Simulation summary

formula, symmetry, case, method, remark, result, lab value
VTiO4, Pmn21, [001]–[100] shear strain: +2.25%, PBEsol, -, largest spin moment on one atom 0.627 μB; energy relative to the unstrained cell 1.254 meV/atom; shear stress 1.103 GPa, -
K2ClBr, R-3m, ε_biax = -3% in the (0001) plane, MACE-MPA-0+D3(BJ) (machine-learned potential), without LO-TO splitting, top optical phonon 159 cm-1, -
hafnium zirconate (HfZrO4), Pmmn, ε_biax = -1.5% in the (001) plane, r²SCAN, -, lattice constant a 3.528 Å; lattice constant b 3.528 Å; lattice constant c 10.47 Å; density 8.502 g/cm³; mean distance to the nearest neighbour 2.048 Å; shortest distance from O to its first shell of neighbours 2.042 Å, -
WMoTe4, P-6m2, +3% biaxial strain in the (0001) plane, LDA, -, "energy relative to the unstrained cell 22.82 meV/atom; mean in-plane stress, positive in tension 4.836 GPa", -
Al4CuPt, Cmmm, -, PBEsol, -, density of states within about 0.2 eV of the Fermi level 0.330 states/eV per atom, -
TiZr3C4, Pm-3m, -, r²SCAN, -, density 6.166 g/cm³; mean distance to the nearest neighbour 2.317 Å; lattice constant a 4.634 Å; mean distance from the Ti site to its 6 nearest neighbours 2.317 Å, -
In6Al2N7P, Cm, -, PBE, -, density 5.757 g/cm³; mean distance to the nearest neighbour 2.096 Å; lattice constant a 24.11 Å; lattice constant b 3.518 Å; lattice constant c 6.131 Å; β of the conventional cell 104.7 °, -
gallium monoselenide (GaSe), -, "sheet, lattice parameters set to GaS values", HSEsol, -, ionization energy 6.3 eV, -
Ta3WO8, Pmmm, -, PET-OMat-S (machine-learned potential), without LO-TO splitting, top optical phonon 760 cm-1, -
Mn2Co2N, P4/mmm, +1% biaxial strain in the (110) plane, PBEsol, -, net moment 1.2 μB/atom, -
BiGaInI, P63mc, -, PBE, -, volume 38 Å³/atom, -
Ti4Cu5Ni, P4/mmm, -, EAM (force field), -, lowest optical phonon at the zone centre (negative if imaginary) 76.12 cm⁻¹, -
nickel (Ni), -, -, PW91, -, net moment 0.6 μB/atom, "saturation moment per atom 0.606 μB (fcc, 0 K)"
Au6Na3K3As4, Cm, -, PBE+D3, doubtful: it includes the strain energy of another functional's geometry, energy of formation -0.3 eV/atom, -
CsCl-type CoTi, -, -, PBEsol, doubtful, volume 13 Å³/atom, -
SnPb2Ge, P-4m2, -, PBEsol, without LO-TO splitting, top optical phonon 173 cm-1, -